DFT results

When an O vacancy with one H 3.3 Å away (charge 0; as H on metal; the missing O was bonded to 1 In and 2 Zn; the metals nearest to the vacant site are In at 2.0 Å, In at 2.0 Å, In at 2.6 Å, In at 2.7 Å and In at 3.8 Å) in a-InZnO (In:Zn = 2:1) is calculated with LAK on r2SCAN geometries (remark: not checked against measurements; a learned potential made the glass; it may ionize in a larger cell; this form is never the stable one in HSE06), the rms width of the whole ESR spectrum from In, Ga and H hyperfine coupling is 225.5 mT, the RMS field spread σB of the whole In, Ga and H EPR hyperfine pattern about its center of gravity (largest single-nucleus contribution excluded) is 135.9 mT and the normalized participation ratio of the spin density (~170-atom cell) is 0.064. When the recoil ejection of SiH from the surface of Si0.5Ge0.5(100)-2×1:H (one per dimer atom) + O (3.3 per nm²) (kick along the outward normal to the group SiH as a whole, which has 1 Si-Ge and 2 Si-O bonds to the surface and whose Si lies 1.36 Å below the highest atom, 1.22 nm² cell at 0 K, one trajectory after a recoil of 15.58 eV) is calculated with r2SCAN molecular dynamics, the SiH kinetic energy perpendicular to the surface at 5.35 fs is 13.46 eV, the SiH kinetic energy perpendicular to the surface at 11.46 fs is 9.44 eV, the SiH kinetic energy perpendicular to the surface at 17.97 fs is 6.37 eV, the SiH kinetic energy perpendicular to the surface at 26.84 fs is 4.11 eV, the SiH kinetic energy perpendicular to the surface at 37.93 fs is 2.62 eV and the SiH kinetic energy perpendicular to the surface at 49.78 fs is 1.86 eV.